SevenNet-l3i5 (machine-learned potential) run on Ge2ZrSiO6 [P4/mmm, tetragonal] (remark: without LO-TO splitting) finished: highest zone-center phonon = 892 cm-1
SevenNet-l3i5+D3(BJ) (machine-learned potential) run on BaSrZr2O6 [Amm2] finished: lowest optical phonon at the zone centre (negative if imaginary) = -32.44 cm⁻¹
MACE-MPA-0 (machine-learned potential) run on RuCuAl2 [Cmme, orthorhombic] finished: formation energy = -0.52 eV/atom
GGA-PBE run on NaBiO2 [R-3m] finished: lowest optical phonon at the zone centre (negative if imaginary) = -32.78 cm⁻¹
LDA run on MgZn2Se3 [P3m1] finished: volume = 22.9 Å³/atom
GGA-PBEsol run on B2 AuLi (remark: doubtful) finished: mean Fermi velocity = 9.292 10⁵ m/s
PET-OMat-S (machine-learned potential) run on Mg4As2Se [P-6m2, hexagonal] (remark: without LO-TO splitting) finished: highest zone-center phonon = 421 cm-1
GGA-PBEsol run on Fe4Ni [Fmmm, orthorhombic], (001)-plane biaxial strain: +2%, cell clamped out of plane finished: magnetic moment = 2.01 μB/atom [measured: unstrained Fe0.8Ni0.2 (alloy): saturation moment per atom 2.22 μB]
GGA-PBEsol run on BaSrScTaO6 [P4/nmm, tetragonal] finished: volume = 13.4 Å³/atom
GGA-PBE run on ordered CdSn0.5Ge0.5O3 [R3, rhombohedral] (remark: doubtful) finished: hole mass (harmonic mean over directions) = 2.054 m_e
GGA-PBE run on Ta4WC5 [I4/m, tetragonal], +4.5% strain along [001], no Poisson relaxation finished: density of states within about 0.2 eV of the Fermi level = 0.376 states/eV per atom, uniaxial stress, positive in tension = 24.14 GPa
PET-OMat-S (machine-learned potential) run on TiVMnNi [P4mm, tetragonal] (remark: without LO-TO splitting) finished: highest zone-center phonon = 331 cm-1